* VCu (No. 11): r2SCAN V-3d N(EF) per eV per V atom 0.73, Cu-3d N(EF) per eV per Cu atom 0.13
* AuS (No. 12): r²SCAN+rVV10 C44 5.2 GPa, C55 6.0 GPa, C66 35.5 GPa, C15 1.0 GPa, C25 1.2 GPa, C35 -1.2 GPa